First-principles data

Fe4CoNi3 (No. 139), ε_[001] = -1.5%, uniaxial
functional: SevenNet-0 (machine-learned potential)
V/N: 11.3 Å3/atom

GdCo4B4 (No. 137), ε_[110] = -1.2%, uniaxial
functional: DFT-PBE
V/N: 9.7 Å3/atom